Calculated properties

Task: estimate the r²SCAN result for C$_{i}$ diffusion in Ti$_5$Si$_3$ [No. 193] (at the highest saddle for diffusion along [001], C next to 3 Ti).
Answer: closest C-Ti contact 1.96 Å, shortest distance from C to any Ti site of the undistorted host lattice 1.86 Å and site-to-site distance d for the C jump 2.56 Å